Calculated properties

When silicon(IV) oxide (P6$_{2}$22, #180) is calculated with HSE06 with spin-orbit coupling, the HSE06+SOC band gap is 7.49 eV.
We ran HSE06 with spin-orbit coupling on ZrO2 (Pca21) and found that its HSE06+SOC band gap is 5.48 eV.